Crystal	System	Functional	Remark	Mean bulk-based ionization potential (IP) of the top and bottom surfaces [eV]
a free-standing (-101) film of 7 cation layers cut from monoclinic (P21/c) ZrO2	bare	r²SCAN+rVV10	the same calculation in HSE06 missed its lab check; the k-mesh can miss a band edge	6.69